DFT results

AlGa5As6 (Cm), (010) surface, 18.3 Å film / r2SCAN / ionization potential: 5.3 eV
InGaNAs (R3m), neutral antisite gallium on the indium sublattice, 28-atom simulation cell, with respect to the elemental phases / PET-MAD-S 1.6 (machine-learned potential) / formation energy: 0.2 eV